{"compound": "GaAlSb2", "space_group": "#122", "method": "PET-MAD-S 1.6 (machine-learned potential)", "shear modulus (Hill average) [GPa]": 26.91, "Young's modulus (Hill average) [GPa]": 68.43, "elastic constant C11 [GPa]": 74.11, "elastic constant C12 [GPa]": 37.97, "elastic constant C13 [GPa]": 37.95, "elastic constant C33 [GPa]": 73.26}
{"compound": "Sn8S3SeTe4", "space_group": "#166", "method": "DFT-PBEsol", "shear modulus (Hill average) [GPa]": 30.68, "Young's modulus (Hill average) [GPa]": 77.25, "elastic constant C11 [GPa]": 93.80, "elastic constant C12 [GPa]": 28.25, "elastic constant C13 [GPa]": 41.13, "elastic constant C33 [GPa]": 72.99}
{"compound": "RbKAuAs", "space_group": "#11", "method": "DFT-PBEsol", "shear modulus (Hill average) [GPa]": 9.90, "Young's modulus (Hill average) [GPa]": 25.75, "Poisson's ratio (Hill average)": 0.300, "longitudinal speed of sound in a polycrystal [km/s]": 2.525, "transverse speed of sound in a polycrystal [km/s]": 1.350}
{"compound": "In5GaN4As2", "space_group": "#1", "method": "PET-OMat-S (machine-learned potential)", "shear modulus (Hill average) [GPa]": 35.72, "Young's modulus (Hill average) [GPa]": 94.46, "highest zone-centre vibration of the computed cell [cm⁻¹]": 516.5, "energy of mixing from In3N2As and Ga3N2As in the Imm2 structure [meV/atom]": 11.98, "Poisson's ratio (Hill average)": 0.322, "Vickers hardness (empirical estimate) [GPa]": 5.394}
{"compound": "MgZnSe2", "space_group": "#156", "method": "MACE-MPA-0 (machine-learned potential)", "shear modulus (Hill average) [GPa]": 19.84, "Young's modulus (Hill average) [GPa]": 52.53, "elastic constant C11 [GPa]": 78.99, "elastic constant C12 [GPa]": 39.51, "elastic constant C13 [GPa]": 30.53, "elastic constant C33 [GPa]": 87.71}
{"compound": "MgScHf", "space_group": "#156", "method": "PET-MAD-S 1.6 (machine-learned potential)", "shear modulus (Hill average) [GPa]": 23.85, "Young's modulus (Hill average) [GPa]": 62.57, "elastic constant C11 [GPa]": 108.6, "elastic constant C12 [GPa]": 38.52, "elastic constant C13 [GPa]": 22.40, "elastic constant C33 [GPa]": 115.5}
{"compound": "RhAu3", "space_group": "#221", "method": "PET-OMAD-S (machine-learned potential)", "shear modulus (Hill average) [GPa]": 30.59, "Young's modulus (Hill average) [GPa]": 87.05, "highest zone-centre vibration of the computed cell [cm⁻¹]": 178.0, "energy of mixing from Au and Rh in the Fm-3m structure [meV/atom]": 155.3, "Poisson's ratio (Hill average)": 0.423, "longitudinal speed of sound in a polycrystal [km/s]": 3.563}
{"compound": "W2Al", "space_group": "#140", "method": "PET-MAD-S 1.6 (machine-learned potential)", "shear modulus (Hill average) [GPa]": 126.1, "Young's modulus (Hill average) [GPa]": 318.9, "elastic constant C11 [GPa]": 351.5, "elastic constant C12 [GPa]": 201.7, "elastic constant C13 [GPa]": 119.7, "elastic constant C33 [GPa]": 440.2}
{"compound": "Cu2CdSiSe2Te2", "space_group": "Fmm2", "method": "DFT (LDA)", "shear modulus (Hill average) [GPa]": 25.61, "Young's modulus (Hill average) [GPa]": 68.24, "Poisson's ratio (Hill average)": 0.333, "longitudinal speed of sound in a polycrystal [km/s]": 4.142, "transverse speed of sound in a polycrystal [km/s]": 2.075}
{"compound": "InScO3", "space_group": "R32", "method": "PET-MAD-S 1.6+D3(BJ) (machine-learned potential)", "shear modulus (Hill average) [GPa]": 77.47, "Young's modulus (Hill average) [GPa]": 203.6, "elastic constant C11 [GPa]": 308.7, "elastic constant C12 [GPa]": 161.0, "elastic constant C13 [GPa]": 119.2, "elastic constant C33 [GPa]": 249.0}
{"compound": "WPtRh", "space_group": "#107", "method": "MACE-MPA-0 (machine-learned potential)", "shear modulus (Hill average) [GPa]": 125.8, "Young's modulus (Hill average) [GPa]": 326.8, "elastic constant C11 [GPa]": 463.6, "elastic constant C12 [GPa]": 159.8, "elastic constant C13 [GPa]": 188.9, "elastic constant C33 [GPa]": 436.0}
{"compound": "BaSrMg", "space_group": "Imma", "method": "PET-MAD-S 1.6 (machine-learned potential)", "shear modulus (Hill average) [GPa]": 8.27, "Young's modulus (Hill average) [GPa]": 20.07, "Poisson's ratio (Hill average)": 0.214, "longitudinal speed of sound in a polycrystal [km/s]": 2.773, "transverse speed of sound in a polycrystal [km/s]": 1.673, "elastic Debye temperature [K]": 152.9}